1. double perovskite Ba₂MgMoO₆, hydrogen interstitial: r²SCAN with HSE06 band edges (remark: further charges may be stable) zero phonon line (hole capture at charge 0) 2.75 eV, relaxation energy (hole capture at charge 0) 0.86 eV, mean phonon energy (hole capture at charge 0) 73 meV, lower bound on the Huang Rhys factor (hole capture at charge 0) 11.7, classical barrier to nonradiative capture (hole capture at charge 0) 1.04 eV, emission peak if radiative (hole capture at charge 0) 1.89 eV
2. Bi3SbS6 (space group P21/m), S vacancy, site 2e at 0.75 0.25 0.2: r²SCAN+rVV10 with HSE06 band edges (remark: further charges may be stable) zero phonon line (hole capture at charge 0) 0.96 eV, relaxation energy (hole capture at charge 0) 0.44 eV, mean phonon energy (hole capture at charge 0) 15 meV, lower bound on the Huang Rhys factor (hole capture at charge 0) 29.1, classical barrier to nonradiative capture (hole capture at charge 0) 0.16 eV, emission peak if radiative (hole capture at charge 0) 0.52 eV
3. Ag₂CdSiTe₄ (space group I-42m), tellurium antisite on the cadmium site: r²SCAN+rVV10 with HSE06 band edges zero phonon line (hole capture at charge -1) 0.79 eV, relaxation energy (hole capture at charge -1) 0.38 eV, mean phonon energy (hole capture at charge -1) 8 meV, classical barrier to nonradiative capture (hole capture at charge -1) 0.11 eV, emission peak if radiative (hole capture at charge -1) 0.41 eV, emission width at 300 K (hole capture at charge -1) 0.33 eV
4. barium zinc fluoride (BaZnF₄) (space group Cmc2₁), potassium atom occupying a barium lattice site: r²SCAN with HSE06 band edges (remark: further charges may be stable) zero phonon line (electron capture at charge 0) 5.28 eV, relaxation energy (electron capture at charge 0) 1.67 eV, mean phonon energy (electron capture at charge 0) 60 meV, lower bound on the Huang Rhys factor (electron capture at charge 0) 27.9, classical barrier to nonradiative capture (electron capture at charge 0) 1.94 eV, emission peak if radiative (electron capture at charge 0) 3.61 eV
5. MgZn₂(AsO₄)₂ (space group P2₁/c), lithium atom occupying a magnesium lattice site: r²SCAN with HSE06 band edges (remark: further charges may be stable) zero phonon line (electron capture at charge 0) 3.38 eV, relaxation energy (electron capture at charge 0) 1.02 eV, mean phonon energy (electron capture at charge 0) 66 meV, lower bound on the Huang Rhys factor (electron capture at charge 0) 15.4, classical barrier to nonradiative capture (electron capture at charge 0) 1.36 eV, emission peak if radiative (electron capture at charge 0) 2.36 eV
6. scandium fluoride (ScF₃) (space group Pm-3m), zirconium atom occupying a scandium lattice site: r²SCAN with HSE06 band edges zero phonon line (hole capture at charge 0) 7.68 eV, relaxation energy (hole capture at charge 0) 1.13 eV, mean phonon energy (hole capture at charge 0) 81 meV, lower bound on the Huang Rhys factor (hole capture at charge 0) 14.0, classical barrier to nonradiative capture (hole capture at charge 0) 9.49 eV, emission peak if radiative (hole capture at charge 0) 6.55 eV
7. LiGaW₂O₈ (space group P2/c), hydrogen interstitial: r²SCAN with HSE06 band edges (remark: further charges may be stable) zero phonon line (hole capture at charge 0) 3.76 eV, relaxation energy (hole capture at charge 0) 0.99 eV, mean phonon energy (hole capture at charge 0) 81 meV, lower bound on the Huang Rhys factor (hole capture at charge 0) 12.3, classical barrier to nonradiative capture (hole capture at charge 0) 1.95 eV, emission peak if radiative (hole capture at charge 0) 2.77 eV
8. WMoS₄ (space group Amm2), molybdenum interstitial: r²SCAN+rVV10 with HSE06 band edges zero phonon line (hole capture at charge 0) 0.95 eV, relaxation energy (hole capture at charge 0) 0.14 eV, mean phonon energy (hole capture at charge 0) 29 meV, lower bound on the Huang Rhys factor (hole capture at charge 0) 4.8, classical barrier to nonradiative capture (hole capture at charge 0) 1.19 eV, emission peak if radiative (hole capture at charge 0) 0.81 eV
9. Cu₂GaBS₄ (space group I-4), hydrogen interstitial: r²SCAN with HSE06 band edges zero phonon line (electron capture at charge +1) 1.68 eV, relaxation energy (electron capture at charge +1) 1.46 eV
10. lithium hexachloroniobate (LiNbCl₆) (space group R-3), lithium vacancy: r²SCAN+rVV10 with HSE06 band edges (remark: The perfect crystal gains by a distortion that a defect or a carrier set off in another calculation, so it is probably unstable at 0 K, and these numbers are for the undistorted form) zero phonon line (electron capture at charge 0) 2.21 eV, relaxation energy (electron capture at charge 0) 1.34 eV, mean phonon energy (electron capture at charge 0) 28 meV, lower bound on the Huang Rhys factor (electron capture at charge 0) 48.0, classical barrier to nonradiative capture (electron capture at charge 0) 0.14 eV, emission peak if radiative (electron capture at charge 0) 0.87 eV
11. CuNb₃O₈ (space group P2₁/c), magnesium atom occupying a copper lattice site: r²SCAN with HSE06 band edges (remark: further charges may be stable) zero phonon line (hole capture at charge 0) 1.52 eV, relaxation energy (hole capture at charge 0) 0.33 eV, mean phonon energy (hole capture at charge 0) 77 meV, lower bound on the Huang Rhys factor (hole capture at charge 0) 4.2, classical barrier to nonradiative capture (hole capture at charge 0) 1.09 eV, emission peak if radiative (hole capture at charge 0) 1.19 eV
12. burpalite (Na₂CaZrSi₂O₇F₂), oxygen vacancy, 4e site (0.13, 0.52, 0.23): r²SCAN with HSE06 band edges (remark: further charges may be stable) zero phonon line (electron capture at charge +1) 3.49 eV, relaxation energy (electron capture at charge +1) 1.57 eV, mean phonon energy (electron capture at charge +1) 70 meV, lower bound on the Huang Rhys factor (electron capture at charge +1) 22.4, classical barrier to nonradiative capture (electron capture at charge +1) 0.59 eV, emission peak if radiative (electron capture at charge +1) 1.92 eV